DFT results

Within transition-state theory on optB88-vdW//r²SCAN+rVV10, the reaction [C2H3O2]* + Ru(PhEt)(Et-chd) → [C2H3O2]Ru(PhEt)* + Et-chd (Ru(PhEt)(Et-chd) = (1-ethyl-1,4-cyclohexadiene)(ethylbenzene)ruthenium) at a full inhibitor layer of acetic acid (bound by AcOH + OH* → C2H3O2* + H2O; 3.4 per nm²), less one molecule per cell, on a-SiO2 (4.1 OH/nm²) (A = 1.45 nm², P = 10 Pa) (remark: not checked against measurements; crowded by its periodic images; from a constrained structure, not a true saddle; one patch of a glass that a learned potential made; the products lie above the transition state; the slab has a lower form; with estimated vibrations) is found to have a log10 of the rate constant of the reaction from the adsorbed state in s⁻¹ (250 °C) of -11.2.